Calculated properties

crystal & space group & system & theory & result \\
\hline
LaBiO$_4$ & No. 15 & (001) surface plane, t$_{film}$ = 10.3 Å & HSE12 & calculated smallest direct gap 2.786 eV \\
MgCd$_2$SSe$_2$ & No. 44 & (100) surface plane, t$_{film}$ = 12.6 Å & HSE12 & calculated band gap 3.02 eV \\